Computed values

AgPdZr (space group P4/nmm) was studied in LDA, where its DOS within ~0.4 eV of E_F equals 0.643 states/eV per atom. A neutral Ca vacancy defect (Vac_Ca) in Ru₂CaC₂ (space group I4/mmm) (supercell of 25 atoms) was studied in HSE06, where its DOS within ~0.4 eV of E_F equals 0.303 states/eV per atom. Within r2SCAN+SOC, Zn₄Ag₄TaSc₇ (space group C2/m) (large pair separation) is found to have a DOS within ~0.4 eV of E_F of 0.800 states/eV per atom. A neutral Pt vacancy in Pt2Pd3Cu (space group P4/mmm) (54-atom cell) was studied in r2SCAN+rVV10, where its DOS within ~0.4 eV of E_F equals 1.257 states/eV per atom. ordered HfTaS₂.₅Se₁.₅ (space group P3m1) was studied in GAM, where its DOS within ~0.4 eV of E_F equals 0.341 states/eV per atom. A Mn substitutional on Co (Mn_Co) (6-fold site) in In₄Co₂Sc₃ (space group P6̄) (site fraction 1/6) was studied in r2SCAN, where its DOS within ~0.4 eV of E_F equals 0.461 states/eV per atom, its spin polarization P close to the Fermi level equals -22.54 %, its M_tot per cell equals 6.372 μ_B and its maximum spin magnetic moment on a single atom equals 4.002 μ_B. Within r2SCAN+rVV10, a neutral Fe-on-Ga antisite defect (Fe_Ga) (next to 1 Fe, 1 Ga and 2 Ir) in Ga₄IrFeY₂ (space group Amm2) (supercell of 32 atoms) (remark: not the ground state) is found to have a DOS within ~0.4 eV of E_F of 0.523 states/eV per atom, a spin polarization P close to the Fermi level of -14.63 %, a M_tot per cell of 13.58 μ_B and a maximum spin magnetic moment on a single atom of 3.108 μ_B. A neutral Se vacancy (5-fold site) in Ca6YSe8 (space group Fm-3m) (30-atom cell) was studied in PBEsol, where its DOS within ~0.4 eV of E_F equals 0.001 states/eV per atom. Within rev-vdW-DF2, NbGeC₂ (space group P3m1) is found to have a DOS within ~0.4 eV of E_F of 0.342 states/eV per atom. A Ca substitutional on Ba (Ca_Ba) in Mg₂Ba (space group P6₃/mmc) (site fraction 1/12) was studied in PBEsol, where its DOS within ~0.4 eV of E_F equals 0.829 states/eV per atom. SrPt2Zn4 (space group P42/mnm) was studied in PBEsol, where its DOS within ~0.4 eV of E_F equals 0.294 states/eV per atom. Within PBEsol, a neutral In vacancy (next to 3 As and 1 Sb) in In4NAs2Sb (space group R3m) (32-atom cell) is found to have a DOS within ~0.4 eV of E_F of 0.296 states/eV per atom. A neutral Se vacancy (next to 2 Cu) in a sheet of Cu2Sb2Se5 (36-atom cell) was studied in HSE06, where its DOS within ~0.4 eV of E_F equals 0.386 states/eV per atom. γ-MoC (space group P6̄m2) was studied in r2SCAN, where its DOS within ~0.4 eV of E_F equals 0.214 states/eV per atom. ordered PdIn₀.₅Ga₀.₅ (space group P6₃/mmc) was studied in r2SCAN-L, where its DOS within ~0.4 eV of E_F equals 0.300 states/eV per atom. Ge₁₀Si₅C (space group P1) was studied in HSE06 (remark: doubtful: the average over energy may be far from the value at the Fermi level itself, and can even change the other way), where its DOS within ~0.4 eV of E_F equals 0.030 states/eV per atom. Within r2SCAN-L, Sc₄Te₄Se (space group P1̄) is found to have a DOS within ~0.4 eV of E_F of 0.508 states/eV per atom. Mg at a substitutional site (Mg_Cr) (14-fold site) in Cr (space group Pm3̄n) (site fraction 1/32) was studied in r2SCAN-L, where its DOS within ~0.4 eV of E_F equals 0.852 states/eV per atom. Neutral interstitial F (Fᵢ) in SnW₂TaS₈ (space group Imm2) (supercell of 24 atoms) was studied in r2SCAN+rVV10+SOC (remark: doubtful: the cells may differ in a second way, such as a distortion that only some of them made, so their differences needn't come from the stated change), where its DOS within ~0.4 eV of E_F equals 0.096 states/eV per atom. Ge substituting for Al in Fe3Al (space group I4/mmm) (1 in 8) was studied in BEEF-vdW, where its DOS within ~0.4 eV of E_F equals 0.922 states/eV per atom, its spin polarization P close to the Fermi level equals -35.15 %, its M_tot per cell equals 46.17 μ_B and its maximum spin magnetic moment on a single atom equals 2.378 μ_B. A neutral native Rh interstitial (Rhᵢ) in Al₁₂RhRu (space group Amm2) (supercell of 28 atoms) was studied in PBEsol, where its DOS within ~0.4 eV of E_F equals 0.336 states/eV per atom. Within PBEsol, a N substitutional on Se (N_Se) (site 4 of 5) in a sheet of ordered PtS₀.₇₅Se₁.₂₅ (x_N = 10%) is found to have a DOS within ~0.4 eV of E_F of 0.129 states/eV per atom. Within r2SCAN, a neutral Au vacancy defect (Vac_Au) (site 3 of 3) in CuAg₆Au₅ (space group Immm) (supercell of 36 atoms) is found to have a DOS within ~0.4 eV of E_F of 0.261 states/eV per atom. Within rMS-RPBEl, a Mo substitutional on Ta (Mo_Ta) in IrRuTaSc (space group F4̄3m) (site fraction 1/8) is found to have a DOS within ~0.4 eV of E_F of 0.822 states/eV per atom.